α-cristobalite SiO2(101) with 4.9 single silanols per nm², reaction O-WCl5* + H → O-WCl4* + HCl (ligand's removal by a hydrogen atom; following O-H* + WCl6 → O-WCl5* + HCl; the grafted W is bonded to one O of the surface), 1.63 nm² cell by HSE06-D3(BJ)//r2SCAN+rVV10 -> calculated gap of the thin slab with its surface states (before the step) 3.14 eV, highest occupied level of the slab (before the step, relative to vacuum) -8.95 eV, lowest unoccupied level of the slab (before the step, relative to vacuum) -5.81 eV, calculated gap of the thin slab with its surface states (after the step, with any gaseous product gone) 2.05 eV, highest occupied level of the slab (after the step, with any gaseous product gone, relative to vacuum) -6.92 eV, lowest unoccupied level of the slab (after the step, with any gaseous product gone, relative to vacuum) -4.88 eV
transition state for diffusion of O into the Si-terminated C49-TiSi2(021) surface, axes a < c < b, the most weakly bound atom of an adsorbed layer of 4.9 O atoms/nm² (4 per cell), with the others left on the surface, between its most stable site on the surface and that up to 2.37 Å deep by rev-vdW-DF2 (remark: the real surface would probably be partly covered by its own adatoms) -> vibrational frequency of O in the fixed host (lower of two modes across the path) 264 cm⁻¹, vibrational frequency of O in the fixed host (higher of two modes across the path) 672 cm⁻¹
free-standing single layer of 1T-ZrS2 with one adsorbed palladium atom by r2SCAN+rVV10+SOC (remark: such values missed their lab check) -> transition level above valence band (+1/0) 0.01 eV, transition level below conduction band (+1/0) 1.48 eV, transition level relative to the vacuum level (+1/0) -6.75 eV
W(110) with half a monolayer of O adsorbed at three-fold hollows in a (2×1) pattern, F atom (bonded to 3 W of the surface) of reacted MoF6 (split into F5Mo (on O and W) and F (on W)), adsorbed at an areal density of 0.88/nm² by RPBE ΔSCF on r2SCAN+rVV10 geometries (remark: its lab check passed, but had no case like this; other products may be lower) -> core-level F 1s binding energy (from the Fermi level, calibrated to one measured line) 684.72 eV
reaction Ti(NH3)CpCl* → Ti(NH2)CpCl* + H* on N/Ti-terminated TiN(100) by harmonic transition-state theory on rev-vdW-DF2 (remark: this method missed its lab check on barriers) -> log10 of the forward rate constant in s⁻¹ (200 °C) 9.5, log10 of the forward rate constant in s⁻¹ (300 °C) 10.0, log10 of the forward rate constant in s⁻¹ (400 °C) 10.4, log10 of the backward rate constant in s⁻¹ (300 °C, per site at unit coverages) 3.5
Si2N2O (Cmc21), C on N's site next to C on N's site, charge -1, spin 1/2, about C1 symmetry, nucleus: Si with 1 O at 1.63 Å, 2 N at 1.73 to 1.74 Å and 1 C at 1.78 Å, 1.78 Å from the atom with the most spin by DD-PBE0 on HSE06 geometries (remark: the isotropic part lacks core polarization) -> isotropic ²⁹Si hyperfine coupling a 32.6 MHz, axial ²⁹Si hyperfine coupling b (A∥ = a + 2b) -1.57 MHz
gaseous Ta2(OiPr)8(OMe)2 in the saturated vapor over solid Ta2(OiPr)8(OMe)2, crystalline molecular solid, P-1 symmetry, primitive-cell Z = 1 by rev-vdW-DF2 (remark: this method missed its lab check on differences between like compounds; melting and decomposition are ignored; this method overstates metal-organics' vapor pressures, on average over tenfold; a very soft mode may overstate the entropy and pressure; this functional's sublimation energies depend on the pseudopotentials) -> mole fraction (at the temperature where the vapor pressure is 1 Torr) 0.011
first transition state in the aqueous cleavage of the Sn-O bond of Sn(OH)3-OSn(OH)2CH3 (a cluster model of a tin-oxo resist) by H3PO4, 3 further explicit waters, etchant at 1 mol/L, a path on which the metal first binds the new group; at this point: Sn-O forms by ωB97M-V/SMD//B3LYP-D4 -> Sn-O Wiberg bond order (bond to the leaving group) 0.41
cubic calcium difluoride, interstitial Ga (Ga_i) diffusion, path: the lowest for long-range travel, charge +3 by HSE06 hybrid DFT (remark: depends on the cell's size; not checked against measurements) -> lowest principal value of the saddle's elastic dipole less the ground state's orientation average (positive if it expands the crystal) 0.2 eV, middle principal value of the saddle's elastic dipole less the ground state's orientation average (positive if it expands the crystal) 2.0 eV, highest principal value of the saddle's elastic dipole less the ground state's orientation average (positive if it expands the crystal) 19.6 eV
reaction Rh(CH2CHCHCH2)(Cp)* → Rh(Cp)* + CH2CHCHCH2* on Rh(111) precovered with 5.7 NH per nm², 1.57 nm² of surface per periodic cell by harmonic transition-state theory on rev-vdW-DF2 (remark: this method missed its lab check on clean surfaces' barriers; an adsorbate's ring lies on the surface, and has nearly left its metal; an adsorbed state may be short-lived; the barrier may be too high, as the path starts above the reactants' lowest state; the saddle has no imaginary mode on a rigid slab; DFT didn't follow the whole path; may be too fast, as any rise to the separated fragments isn't counted) -> log10 of the forward rate constant in s⁻¹ (200 °C) 3.3, log10 of the forward rate constant in s⁻¹ (300 °C) 5.0, log10 of the forward rate constant in s⁻¹ (400 °C) 6.2
the gas-phase ligand exchange PtF6 + BCl3 → PtClF5 + BCl2F by ωB97X-D3(BJ) -> transition-state entropy at 298 K and 1 bar (relative to the separated reactants, triplet path, step 2 of 2) -112.9 J/(mol K), zero-point contribution to the transition-state enthalpy (relative to the separated reactants, triplet path, step 2 of 2) -1.1 kJ/mol
ZnO:Ca (P6_3mc, N_Ca = 5.9×10²⁰ cm⁻³, substitutional on 1.39% of the Zn sublattice), periodic charge-neutral doping, pristine r2SCAN lattice constants, SOC not included by LAK on r2SCAN geometries (remark: not checked against measurements) -> band velocity relative to the undoped band's (corrected for the array's band folding, conduction band, at the level that one electron per dopant would reach) 1, spectral weight kept by the unfolded band (conduction band, at the level that one electron per dopant would reach) 98 %, share of the band on Ca (conduction band, at the level that one electron per dopant would reach) 0.2 %, share of the band on the replaced atom before doping (conduction band, at the level that one electron per dopant would reach) 0.7 %
orthorhombic yttrium(III) fluoride (Pnma), C_i center by HSE06 hybrid DFT (remark: a lower state may be missing; the host's gap may be too narrow; this method missed its lab check) -> transition level above valence band (+4/+2) 3.27 eV, transition level below conduction band (+4/+2) 6.96 eV
the gas-phase ligand exchange WBr5 + SiH2I2 → WBr4I + SiH2BrI by ωB97X-D3(BJ) -> reaction entropy at 298 K and 1 bar 6.6 J/(mol K), zero-point contribution to the reaction enthalpy 0.1 kJ/mol
dititanium nitride (P42/mnm), interstitial Br (Br_i) diffusion, highest saddle point on the [001] migration path, Br adjacent to 6 Ti and 6 N by r2SCAN meta-GGA -> shortest Br-Ti distance 2.30 Å, shortest Br-N distance 2.65 Å, distance of Br from the nearest ideal Ti site 1.78 Å, length of Br's hop 1.51 Å
amorphous In-Ga-Zn oxide (In:Ga:Zn = 2:3:1), O atom (bonded to 3 In and 1 Zn; 3.41 Å from the defect) at an O vacancy with one H 2.0 Å away (charge -1; as H on metal; the missing O was bonded to 1 In and 2 Ga; the metals nearest to the vacant site are In at 1.5 Å, Ga at 2.0 Å, Ga at 2.6 Å, Zn at 3.3 Å and Ga at 3.4 Å) by HSE06 on r2SCAN geometries (remark: such values missed their lab check; a learned potential made the glass; it may ionize in a larger cell; metals trap two of the electrons, and in HSE06 such forms are almost never as stable as charge +1) -> quadrupole coupling C_Q of ¹⁷O 2.48 MHz
an extra Co atom in phosphosilicate glass with one P to eight Si, charge 0, mean over cells' lowest sites by DD-PBE0 on r2SCAN geometries (remark: not checked against measurements; the glass is a bond-switching model) -> solution energy (against a free Co atom) -1.50 eV
gaseous Cr(CO)4(N2), name: tetracarbonyl(dinitrogen)chromium by ωB97M-V//ωB97X-D3(BJ) (remark: a ground state's spin is unsure) -> change in the cation's energy on relaxing from the neutral's geometry -0.65 eV
bulk α-PbO2-type (Pbcn) GeO2 by PBEsol on r2SCAN+rVV10 geometries (remark: not checked against measurements) -> energy relative to the bulk rutile (P42/mnm) phase 98.0 meV per cation
magnesium zinc selenide MgZn7Se8 (F-43m), Ni_Zn center, site 24g of an ordered alloy, 4 Se neighbours, ⟨d⟩ = 2.46 Å by r2SCAN with HSE06 band edges (remark: such peaks were too low in GaN; this method missed its lab check on levels) -> emission peak if radiative (hole capture at charge -1) 1.72 eV
amorphous phase of In-Ga-Zn-O with 5:1:3 cation stoichiometry, nearest metal to an H on metal at interstitial H (charge -1) by LAK ΔSCF on r2SCAN geometries (remark: not checked against measurements; a learned potential made the glass; some sites include a lasting rearrangement of the glass; most sites probably have a lower form) -> scatter (1σ) of the core-level In 3d binding-energy shift (over 13 sites where that is In) 0.21 eV, scatter (1σ) of the core-level Zn 2p binding-energy shift (over 11 sites where that is Zn) 0.17 eV
HfO2:(La,H) in the polar Pca2₁ phase, 3.12% cation-site La and 1.56% anion-site H, zero stress, single Hf31LaO63H SQS cell, homogeneous polarization switching with polar and spacer layers interchanged by r2SCAN+rVV10 (remark: this method missed its lab check; another path to the same state is lower; real films switch at far lower fields) -> intrinsic coercive field from the path's steepest slope (forward) 16.7 MV/cm, intrinsic coercive field from the path's steepest slope (backward) 14.8 MV/cm
regular Si-O bond near the interface of amorphous-SiO2-supported orthorhombic HfO2(100), 0.6 Å into the amorphous SiO2 from interface 1, total charge 0, reaction: among the atoms of Si-O + H2O, a step that breaks Hf-O, Hf-O and O-H and forms Hf-O and O-H by HSE06 hybrid DFT (remark: one path at one site in one model; not checked against measurements) -> reaction energy (final less initial state) 1.53 eV
Sn-substituted BP (F-43m, B-site dopant fraction 3.12%, dopant concentration 1.3×10²¹ cm⁻³), periodic charge-neutral doping, pristine r2SCAN lattice constants, SOC not included by LAK on r2SCAN geometries (remark: not checked against measurements) -> Fermi level above the conduction band edge 0.266 eV
oxidative addition reaction Rh(CH2CHCH2)(CO)2 + CH4 → RhH(CH2CHCH2)(CH3)(CO)2 in the gas phase by transition-state theory with Eckart tunneling on ωB97M-V//ωB97X-D3(BJ) (remark: this method missed its lab check on rates; may be far slower at low pressure) -> log10 of the reaction probability per collision (100 °C, high-pressure limit) -25.7, log10 of the reaction probability per collision (200 °C, high-pressure limit) -21.1, log10 of the reaction probability per collision (300 °C, high-pressure limit) -18.1, log10 of the reaction probability per collision (400 °C, high-pressure limit) -15.9
unpassivated Cu(100) surface, reaction WCl5 → WCl4* + Cl* (dissociative adsorption), cell cross-section 1.01 nm² parallel to the surface by transition-state theory on rev-vdW-DF2//r2SCAN+rVV10 (remark: r2SCAN+rVV10 missed its lab check on barriers) -> log10 of the rate constant of crossing the barrier in s⁻¹ (from the adsorbed state, 100 °C) 9.9, log10 of the rate constant of crossing the barrier in s⁻¹ (from the adsorbed state, 200 °C) 10.6, log10 of the rate constant of crossing the barrier in s⁻¹ (from the adsorbed state, 300 °C) 11.0, log10 of the rate constant of crossing the barrier in s⁻¹ (from the adsorbed state, 400 °C) 11.3
indium zinc oxide (amorphous, 2 In per 1 Zn), 96 O atoms, quenched sample no. 5, free of defects by r2SCAN meta-GGA (remark: not checked against measurements; a learned potential made the glass) -> standard deviation over atoms of the initial-state O 1s shift 0.28 eV, lowest initial-state O 1s binding-energy shift (relative to their mean) -0.68 eV, highest initial-state O 1s binding-energy shift (relative to their mean) 0.73 eV
Ga3AlP4 (P-43m), Y on Al's site, an ordered alloy, in the growth that favours it most, with chemical potentials relative to the elements of -2.7 eV for Y and -0.44 eV for Al by r2SCAN with HSE06 band edges (remark: not checked against measurements) -> formation energy with Fermi level at valence band top (charge 0) 2.57 eV, formation energy with Fermi level in mid gap 2.57 eV
O vacancy with added 2 H near the interface of HfO2/SiO2 on Si(001), 0.1 Å inside the amorphous SiO2 layer from interface 1, the top (001) Si face by r2SCAN meta-GGA (remark: one site in one model; one charge is only metastable; the passivant doesn't stay bonded at the defect; the same calculation in HSE06 missed its lab check) -> transition level above valence band of Si (+2/+1) -0.14 eV, transition level above valence band of Si (+2/0) -1.35 eV, transition level above valence band of Si (+1/0) -2.55 eV
a regular Si-Si bond with added H and Cl near the interface of Si4O5N2 on Si(001), 1.0 Å into the Si from interface 1 by HISS (remark: one site in one model; the defect moves or rebonds away from this site; not checked against measurements) -> passivation reaction energy (negative if exothermic) exchanging atoms with H2 molecules and Cl2 molecules (Fermi level at mid-gap of Si) -1.27 eV, passivation reaction energy (negative if exothermic) from HCl (Fermi level at mid-gap of Si) -0.26 eV
OH-terminated amorphous InGaZnO4 (6.9 OH nm⁻²), band of the Ga-O stretch of O bonded to Ga and Si (mixed with the symmetric Si-C stretch of CH3 bonded to Si; Si-O stretch of O bonded to Ga and Si; one mode per cell) at the reacting site before the step O-H* + O-SiMe2(NMe2)* → (O)2SiMe2* + HNMe2 (earlier: SiMe2(NMe2)2 binds at O-H and loses NMe2 as HNMe2), cell covering 1.2 square nanometres by DFT (PBEsol) (remark: not checked against measurements; one small patch, and a learned potential made the glass; rough, from few k-points) -> infrared intensity (per cell, summed over both in-plane directions) 94 km/mol
otherwise H-covered Ge(001)-2×1, reaction H* + Cl* → HCl(g) (recombinative desorption) at neighbouring atoms of two dimers in one row (Ge-H and Sn-Cl), 2.56 nm² cell by rev-vdW-DF2//r2SCAN+rVV10 (remark: not checked against measurements) -> reaction energy (to the separated products) 1.69 eV